Calculated properties

Formula, Space group, Case, Theory, Remark, "Em (3D diffusion, without ZPE) [eV]", 3D diffusion barrier with r2SCAN zero-point correction [eV]
TaN, P-6m2, "interstitial sulfur (S_i) diffusion, host N pushed off its site and replaced by S in the relaxed initial state", r2SCAN+rVV10 on rescaled r2SCAN geometries, "not checked against measurements; the small cell strains the interstitial, raising its energy; the small cell strains the saddle, raising its energy; a lower path may have been missed", 6.21, 6.20